DFT results

Q: What does PET-MAD-S 1.6 (machine-learned potential) give for Cs$_2$Y$_2$MgZnSe$_6$ (space group Amm2)?
A: The ΔE$_f$ is -1.8 eV per atom.